Crystal  Symmetry  Case  Theory  Remark  Transverse orbital magnetoresistance ratio averaged over three axes for field times mean free path of 100 T nm [%]  Transverse orbital magnetoresistance ratio averaged over three axes for field times mean free path of 1000 T nm [%]  Three-axis-averaged longitudinal orbital magnetoresistance at Bλ = 100 T·nm [%]  Three-axis-averaged longitudinal orbital magnetoresistance at Bλ = 1000 T·nm [%]
cubic Laves phase TaBe₂  -  r2SCAN structure  HSE06 + Boltzmann transport with a constant mean free path  not checked against measurements  0.86  34  0.49  12
BaRu4Sb12  Im-3  r2SCAN structure  LAK + Boltzmann transport with a constant mean free path  not checked against measurements  3.1  68  1.2  15
γ''-NbNi₃  I4/mmm, no. 139  r2SCAN structure  PBEsol + Boltzmann transport with a constant mean free path  not checked against measurements  0.20  13  0.16  11
CaTl₃  Pm3̄m, no. 221  r2SCAN structure  LAK + Boltzmann transport with a constant mean free path  not checked against measurements  2.2  50  1.1  17
Rb₄Au₇Sn₂  R3̄m, no. 166  r2SCAN structure  PBEsol + Boltzmann transport with a constant mean free path  not checked against measurements  2.4  51  1.5  34
Ti₂Pd₃  Cmcm, no. 63  r2SCAN structure, axes c < b < a  r2SCAN + Boltzmann transport with a constant mean free path  not checked against measurements  3.3  75  1.8  30
BaSn3  P63/mmc  r2SCAN structure  LAK + Boltzmann transport with a constant mean free path  not checked against measurements  3.0  60  1.5  24
Zr₅CSb₃  P6₃/mcm, no. 193  r2SCAN structure  r2SCAN + SOC + Boltzmann transport with a constant mean free path  not checked against measurements  4.0  98  1.9  36
In4PbBi3  I4/mcm  r2SCAN structure  r2SCAN + SOC + Boltzmann transport with a constant mean free path  not checked against measurements; without dispersion, so weakly bound layers or chains may lie too far apart  5.6  120  2.4  32
MoP₄  C2/c, no. 15  r2SCAN structure, axes a < c < b  PBEsol + Boltzmann transport with a constant mean free path  not checked against measurements  2.6  130  0.59  9.0
alpha-HfSb₂  -  r2SCAN structure, axes c < a < b  PBEsol + Boltzmann transport with a constant mean free path  not checked against measurements  4.1  100  1.3  12
Pd₅CdSe  P4/mmm, no. 123  r2SCAN structure  LAK + Boltzmann transport with a constant mean free path  not checked against measurements  1.4  37  0.51  13
LiTi3S6  P-3m1  r2SCAN structure  HSE06 + Boltzmann transport with a constant mean free path  not checked against measurements; without dispersion, so weakly bound layers or chains may lie too far apart  1.4  70  0.54  37
Ca₅Pd₂  C2/c, no. 15  r2SCAN structure, axes b < c < a  LAK + Boltzmann transport with a constant mean free path  not checked against measurements  5.0  100  2.9  49
Zr₅Sn₃C  P6₃/mcm, no. 193  r2SCAN structure  LAK + Boltzmann transport with a constant mean free path  not checked against measurements  2.6  56  1.3  17
Pd₂PbBi  Cm, no. 8  r2SCAN structure, axes c < a < b  r2SCAN + SOC + Boltzmann transport with a constant mean free path  not checked against measurements  2.4  50  1.1  23
RhGe₄  P3₁21, no. 152  r2SCAN structure  LAK + Boltzmann transport with a constant mean free path  not checked against measurements  2.1  82  1.4  45
LuCu₂  Imma, no. 74  r2SCAN structure, axes a < b < c  HSE06 + Boltzmann transport with a constant mean free path  not checked against measurements  3.0  64  1.5  23
δ-ZrH2  Fm-3m  r2SCAN structure  PBEsol + Boltzmann transport with a constant mean free path  not checked against measurements; the lattice has imaginary phonons at 295 K in one or more functionals  0.55  29  0.37  12
Mo₃Ir  Pm3̄n, no. 223  r2SCAN structure  r2SCAN + Boltzmann transport with a constant mean free path  not checked against measurements; the lattice has imaginary phonons at 295 K in one or more functionals  4.2  75  2.0  20
RhSn₂  Cmce, no. 64  r2SCAN structure, axes b < c < a  PBEsol + Boltzmann transport with a constant mean free path  not checked against measurements  3.8  110  1.9  27
YCoC₂  Amm2, no. 38  r2SCAN structure, axes a < b < c  r2SCAN + Boltzmann transport with a constant mean free path  not checked against measurements  1.2  35  0.51  12
BaCuSb  P6₃/mmc, no. 194  r2SCAN structure  r2SCAN + Boltzmann transport with a constant mean free path  not checked against measurements; without dispersion, so weakly bound layers or chains may lie too far apart; its Fermi surface is small, so slight doping could change this greatly; it has a gap, or nearly one, in some functional, so may be no metal  3.8  250  0.12  1.8
Ni₂B  I4/mcm, no. 140  r2SCAN structure  PBEsol + Boltzmann transport with a constant mean free path  not checked against measurements  0.63  20  0.22  8.2